First-principles data

compound  case  method  remark  formation energy with Fermi level at valence band top (charge +1) [eV]  formation energy with Fermi level at valence band top (charge 0) [eV]
lime (calcia)  point defect La_Ca, in the growth limit that most favours this defect  r²SCAN with HSE06 band edges  further charges may be stable  -3.71  1.56